First-principles data

AlGaO2Cl2 (Pmm2); optB88-vdW; cell volume per atom 16 Å³/atom
yttrium sesquiselenide (R-3c); DFT-HSE06; electron effective mass m* 0.83 m_0
CsH2As (Amm2); DFT-PBEsol; average ε∞ 4.577; directionally averaged long-wavelength refractive index 2.139
HfVF6 (Fm-3m), on the lattice of HfNbF6; LAK; net magnetic moment μ 0.4 μB per atom